First-principles data

excess sulfur atom in a-Ta4N5, mean of the model structures by r2SCAN (remark: not checked against measurements; a most stable site has a host atom moved to another place, and a lower one may have been missed; a site's energy may be too low, if the glass itself settled; leaves out a cell with no converged saddle; a learned potential made the glass) → zero-point correction to the activation energy of diffusion 0.00 eV